Q: What does ωB97M-V//r2SCAN+rVV10 give for tricarbonyl(1,3-cyclohexadiene)ruthenium adsorbed on a full inhibitor layer of trimethoxy(propyl)silane (bound by Si(nPr)(OMe)3 + H* → SiC5H13O2* + CH4O; 2.8 per nm²), less one molecule per cell, on amorphous SiO₂ film surface with an areal OH density of 4.1/nm² (lateral cell area: 1.45 nm²) (remark: not checked against measurements; one patch of a glass that a learned potential made; the slab has a lower form)?
A: The molecular adsorption energy (negative if bound) is -0.77 eV.

Task: estimate the optB88-vdW//r2SCAN+rVV10 result for bis(cyclopentadienyl)ruthenium adsorbed on Ru(0001) + (2×2)-O_hcp at θ = 1/4 (lateral cell area: 1.01 nm²) (remark: not checked against measurements).
Answer: molecular adsorption energy (negative if bound) -0.97 eV

Task: estimate the RPBE//r2SCAN+rVV10 result for (3-aminopropyl)triethoxysilane adsorbed on bare W(110) surface (lateral cell area: 1.13 nm²) (remark: not checked against measurements).
Answer: molecular adsorption energy (negative if bound) 0.09 eV

Task: estimate the optB88-vdW//r2SCAN+rVV10 result for HfCl4 adsorbed on a full inhibitor layer of methanesulfonic acid (bound by MeSO3H + NH2* → CH3SO3* + NH3; 3.4 per nm²) on amorphous Si₃N₄ with surface densities of 4.3 NH₂ and 4.3 NH per nm² (lateral cell area: 1.16 nm²) (remark: not checked against measurements; one patch of a glass that a learned potential made; the slab has a lower form).
Answer: molecular adsorption energy (negative if bound) -1.37 eV